Computed values

CoNi3Pd2 (space group P2/m) | HISS (remark: doubtful: the cell isn't fully relaxed) | magnetization M 1.01 Bohr magnetons per atom
BN (space group Fmm2) | GW (G₀W₀@HSE06) | calculated band gap 5.42 eV; vs expt.: BN (hexagonal (h-BN), P63/mmc): band gap 5.8 eV (reflection)
SrCd2O3 (space group Cmmm) | vdW-DF3-opt1 | cell volume per atom 16.0 Å3/atom
NaTlAg2Te2 (space group P-3m1) | r²SCAN | cell volume per atom 28.4 Å3/atom